{"formula": "orthorhombic CsCdI3", "sg": "Pnma", "xc": "r2SCAN", "magnetic moment per atom [μB/atom]": 0.00}
{"formula": "monoclinic K3InF6", "sg": "P21/c", "xc": "r2SCAN", "magnetic moment per atom [μB/atom]": 0.00}